Calculated properties

With rev-vdW-DF2//r2SCAN+rVV10, we obtain for the etch step (*Ge)SiCl3 + *Si-Cl → *Ge-*Si + SiCl4(g), where the two that stay were already bonded before the step (SiCl4 leaving, with a neighbour's Cl; once the site has reacted with 2 Cl2; Ge in place of two of the site's Si neighbours) on Si(100)-(2×1) passivated with one Cl per dimer atom (two per dimer) (1.18 nm² surface cell) (remark: r2SCAN+rVV10 missed its lab check on barriers; includes the strain of a crowded layer) an activation energy E_a of 0.28 eV, a reverse activation barrier relative to the adsorbed products of 1.09 eV and a max_(i<j) (E_j − E_i) along the reaction path, including desorption of 0.28 eV.
With optB88-vdW//rev-vdW-DF2, we obtain for oxygen-assisted abstraction CH₃CH₂OH* + O* → CH₃CH₂O* + OH* on Ru(0001) precovered with 9.8 O per nm² (surface cell area 1.02 nm²) (remark: not checked against measurements) a ΔE_r (each adsorbed species calculated separately) of 0.22 eV.
Calculations on the P63mc phase of AlN incorporating 1.3×10²¹ Tl atoms per cm³ in place of 2.78% of its Al atoms (periodic dopants in the neutral charge state, lattice vectors of the r2SCAN-relaxed undoped host, spin-orbit effects omitted) with DFT-r2SCAN (remark: not checked against measurements) yield an electron–dopant scattering potential (rms matrix element × cell volume) for states 0.63 Å⁻¹ apart and 0.80 eV from the band edge of 43 eV Å³.
Calculations on the reaction N2O* → N2* + O* on Ir(111) precovered with 2.5 Me-amd per nm² (1.61 nm² cell, Me-amd: N,N'-dimethylacetamidinate) with optB88-vdW//rev-vdW-DF2 (remark: not checked against measurements) yield a ΔE_r (each adsorbed species calculated separately) of -1.89 eV.
With DD-PBE0 on HSE06 geometries, we obtain for Si-site vanadium complexed with C-site Cl in 4H-carborundum (P6₃mc) (4H polytype, charge +3, spin 1/2, on the quasi-cubic site of C and the quasi-cubic site of Si, about Cs symmetry, nucleus: Cl with 3 Si at 2.30 to 2.31 Å and 1 V at 2.47 Å, part of the defect, 2.47 Å from the atom with the most spin) (remark: the isotropic part lacks core polarization) a ³⁵Cl isotropic HFCC of -4.00 MHz and an anisotropic HFCC b for ³⁵Cl (A∥ = a_iso + 2b) of -0.55 MHz.
With DFT-PBEsol, we obtain for the 8-formula-unit perovskite BaZrO₃ cell containing 2 Er in place of Zr and 1 vacant O site (minimum-energy configuration among those tried, full stress relaxation, space group 25, pseudocubic axes a ≤ b ≤ c) (remark: the same calculation in PBEsol on the r2SCAN+rVV10 structure missed its lab check) an electronic dielectric constant along a of 4.78, an optical dielectric constant along the b axis of 4.71 and a high-frequency dielectric constant along c of 4.78.
With DFT-r2SCAN, we obtain for a Zn atom (bonded to 4 O; 3.14 Å from the defect) at interstitial H (charge -1; as a hydroxyl; nearest metals Zn at 2.4 Å, Zn at 2.6 Å, Zn at 2.6 Å, Zn at 2.6 Å and Zn at 2.7 Å) in amorphous Ga-Zn oxide (Ga:Zn = 1:2) (remark: such values missed their lab check; a learned potential made the glass; metals trap two of the electrons, and in HSE06 such forms are almost never as stable as charge +1; includes a lasting rearrangement of the glass) a zinc-67 quadrupolar coupling C_Q of 18.5 MHz and an asymmetry η_Q of the quadrupole coupling tensor of 0.15.
With DFT-r2SCAN, we obtain for Ag at the Σ5 (310)[001] symmetric tilt grain boundary in bcc W (substituting for W, 3.15 solute atoms per nm²) a minimum Ag-W distance of 2.59 Å, a silver solute charge by Bader partitioning of -0.52 e and an additional expansion perpendicular to the boundary plane vs. the clean boundary of 0.04 Å.
With HSE06-D3(BJ) on r2SCAN+rVV10 geometries, we obtain for a bilayer of GaSe-type GaInS2 (S-Ga-In-S from the bottom) on GaSe-type GaInS2 (S-In-Ga-S from the bottom) in AbbA CbbC stacking (sites lettered from the bottom, anions in capitals) (remark: not checked against measurements; sensitive to the layer spacing, which this method didn't relax) an energy relative to AbbA BaaB stacking of -4.27 meV per unit cell.
With PBEsol ΔSCF on r2SCAN geometries, we obtain for Ge-site Sb complexed with Ge-site As in rutile germanium oxide (charge 0, atom: Sb with 6 O at 1.91 to 1.97 Å, part of the defect) (remark: such values missed their lab check, which had only other elements) a ΔE_B(Sb 3d) relative to Sb_Ge (q = +1) of -0.69 eV.
With r2SCAN+rVV10, we obtain for the reaction Pt(MeCp)Me3 → Pt(MeCp)Me2* + Me* (dissociative adsorption) on bare Rh(111) surface (0.99 nm² surface cell) (remark: r2SCAN+rVV10's magnetism here may be an artefact) a zero-point energy correction to the activation energy from the adsorbed state of -0.10 eV, a difference in zero-point energy between the transition state and the separated reactants of -0.13 eV, a zero-point vibrational contribution to ΔE_ads in the pre-reaction state of -0.03 eV and a ZPE correction to the reaction energy, separated reactants → product of -0.12 eV.
With r2SCAN with half a core hole, we obtain for an O atom (neighbours Ga at 1.81 Å (which has 4 O), Ga at 1.82 Å (4 O), Zn at 2.03 Å (5 O)) in amorphous gallium-zinc oxide (1:1 Ga:Zn) (defect-free, melt-quenched sample 5, broadened by 1 eV, energy scale aligned to the experimental peak of ZnO) (remark: such values missed their lab check; a learned potential made the glass) an O K-edge absorption onset at a cross section of 0.25 Mb of 532.89 eV, an absorption-weighted mean photon energy ⟨E⟩ at the O K edge from 528 to 548 eV of 539.44 eV and a position of the only O K-edge absorption peak of 537.5 eV.
Calculations on interstitial H near the interface of Al2SiO5 on GaN(0001) (3.3 Å into the amorphous Al2SiO5 from interface 2, the N face, (000-1), of GaN against Al2SiO5, bonded to 1 O at charge +1, bonded to 2 Al at charge -1) with DFT-r2SCAN (remark: one site in one model; a metastable level in HSE06; includes a wider rearrangement of the stack; not converged with the cell's size; the same calculation in HSE06 missed its lab check) yield a (0/-1) charge transition level above the VBM of GaN of 0.35 eV.
Calculations on an ordered monolayer of the phosphonic acid C11H25O4P (R-PO(OH)2 → RPO3H* + H*, R = 11-hydroxyundecyl, H* on a surface anion) on clean wurtzite ZnO(10-10) (surface density 2.98 molecules per nm², 1 in each cell) with rev-vdW-DF2 (remark: this kind of calculation missed its lab check; such changes were mostly too negative) yield a surface-dipole contribution to the work function change on coating (vacuum-level step, no band bending) of -1.27 eV.
Calculations on a C atom (in C5O5W; bonded to O and W; C-O 1.14 Å, C-W 2.05 Å; one of 4 alike) of the adsorbed product of the step W(CO)6 → W(CO)5* + CO on low-cristobalite SiO₂ (101) facet terminated by single silanols at 4.9/nm² (adsorbate coverage of 0.61 per nm²) with r2SCAN on r2SCAN+rVV10 geometries (remark: the product may have lower forms) yield a C Bader charge (ground state) of 0.86 e, a Bader charge on C in the core-hole state, including the charge of the hole of 0.32 e, a gain in QTAIM electron population of the adsorbate due to the core hole (exaggerates the charge transfer) of 0.07 and an initial-state C 1s CLS range over like atoms (max − min) of 0.11 eV.
Calculations on the gas-phase proton-transfer reaction SiH₂Cl₂ + HBr → SiH₂BrCl + HCl with PBE0-D3(BJ)//ωB97X-D3(BJ) (remark: the same calculation in ωB97M-V missed its lab check on activation energies) yield a Δ‡H at 298 K (singlet PES, referenced to separated reactants) of 126.3 kJ/mol.
Calculations on a Si dangling orbital (•Si≡Ge2O) in the near-interface region of HfO₂/SiO₂ on (001)-oriented Si₀.₇₅Ge₀.₂₅ strained to the Si lattice (0.4 Å into the Si0.75Ge0.25 from interface 4, the lower (001) face of Si0.75Ge0.25 against SiO2, total charge 0, reaction: Si-F → bare Si + F in a nearby bond) with r2SCAN + transition-state theory with a kT/h prefactor (remark: one path at one site in one model; the bonds that change differ from those named; not checked against measurements) yield a common logarithm of the forward rate per second at 125 °C of -18.6, a common logarithm of the forward rate per second at 400 °C of -5.5, a log10 k_rev [s⁻¹] at 125 °C of 4.3 and a log10 k_rev [s⁻¹] at 400 °C of 8.1.
With ωB97M-V/C-PCM//B3LYP-D4, we obtain for Si–Ge bond cleavage in Si(OH)₃-GeH₃ (a cluster model of SiGe) by HF together with H₃O⁺ in aqueous solution (3 additional explicit water molecules, 1 M preassociated etchant, associative pathway) (remark: this method missed its lab check; ωB97M-V's barriers for Ge and SiGe are far above those from measured etch rates) an effective activation Gibbs energy at 25 °C (maximum rise above the lowest preceding minimum, reactants included) of 90.9 kJ/mol and a per-bond log10 TST rate (rate in s⁻¹) for 1 M preassociated etchant at T = 25 °C of -3.1.
Calculations on [La(C₁₀H₁₂N₂O₈)(H₂O)₃]⁻ in aqueous solution (roughly capped square antiprismatic, singlet, ligand bound by 2 amine N and 4 carboxyl O; ligand, in any protonation state: ethylenediaminetetraacetate) with B3LYP-D4/C-PCM with no outer waters yield a highest ν_harm of 3821 cm-1.
Calculations on the transition state of the gas-phase protolysis Ti(NH2)2I2 + NH3 → Ti(NH2)3I + HI (singlet path) with ωB97X-D3(BJ) yield a bond-forming H···I distance of 1.72 Å and a Mayer's bond order for the nascent hydrogen-iodine bond of 0.79.
Calculations on a Si vacancy near the interface in a HfO₂/SiO₂/Si(001) stack (3.0 Å inside the Si from Si/SiO₂ interface 1 (top (001) face of Si), site with 4 bonds to Si) with DFT-r2SCAN (remark: one site in one model; a nearby site is lower; a lower state of another sort isn't counted; the same calculation in HSE06 missed its lab check) yield a (0/-1) charge transition level above the Si VBM of 0.35 eV.
Calculations on Sb_6 cluster on 1L-MoSe₂ (lowest in energy among the heaped or upright isomers) with r2SCAN+rVV10 yield a shortest Sb-Sb internuclear distance in the cluster of 2.85 Å, a shortest adsorbate–Se(surface) distance of 3.66 Å, a Σq_Bader over the cluster atoms of 0.12 e, a cluster net spin magnetic moment from Hirshfeld analysis of 0.0 μB and an adhesion energy relative to the free cluster frozen in its supported geometry (positive = bound) of 0.91 eV.
With r2SCAN ΔSCF on r2SCAN+rVV10 geometries, we obtain for an N atom (bonded to 2 C) of intact adsorbed 1,2,4-triazole on pristine Co(0001) (adsorbate coverage of 1.19 per nm²) (remark: not checked against measurements) an initial-state part of the N 1s shift (relative to N bonded to 2 C in gaseous triazole, after adding the adsorbate-free surface's work function) of 1.46 eV.
With r2SCAN on r2SCAN+rVV10 geometries, we obtain for a C atom (in C3H7O; bonded to H, O and 2 C) of the adsorbed product of the step Ti(OiPr)4 → Ti(OiPr)3* + OiPr* on bare, unpassivated (101) surface of the anatase polymorph of TiO₂ (adsorbate coverage of 0.86 per nm²) (remark: the product may have lower forms) a C Bader charge (ground state) of 0.54 e, a Bader charge on C in the core-hole state, including the charge of the hole of -0.56 e and a gain in QTAIM electron population of the adsorbate due to the core hole (exaggerates the charge transfer) of 0.23.